Simulation summary

## substitutional carbon (C_O) near the interface in an amorphous SiO2-on-InGaZnO4 stack, both layers amorphous, 6.7 Å into the amorphous InGaZnO4 from interface 2
HISS results
remark: one site in one model; the glass itself may hold the carrier; includes a wider rearrangement of the stack; an unsure charge correction; its depth differs with its charge; the same calculation in HSE06 missed its lab check
ε(+6/+4) − E_VBM, a-InGaZnO4: 3.15 eV

## N on O's site with added H near the interface of amorphous Al2O3 on amorphous InGaZnO4, 6.5 Å into the amorphous InGaZnO4 from interface 1
r2SCAN results
remark: one site in one model; one charge is only metastable; the glass itself may hold the carrier; the passivant doesn't stay bonded at the defect; includes a wider rearrangement of the stack; the same calculation in HSE06 missed its lab check
ε(+2/+1) − E_VBM, a-InGaZnO4: 1.90 eV

## interstitial-type O defect near the boundary of non-crystalline HfO2 on non-crystalline InGaZnO4, 5.5 Å into the amorphous HfO2 from interface 2, bonded to 2 Hf + 1 O at charge +2, bonded to 3 Hf at charge -2
HISS results
remark: one site in one model; the defect moves or rebonds away from this site; not converged with the cell's size; the same calculation in HSE06 missed its lab check
ε(0/-2) − E_VBM, a-InGaZnO4: 2.60 eV